compound, symmetry, system, method, density of states within about 0.4 eV of the Fermi level [states/eV per atom]
ZrWAlC, P-6m2, "neutral Zr vacancy, 32-atom cell", DFT-PBEsol, 0.540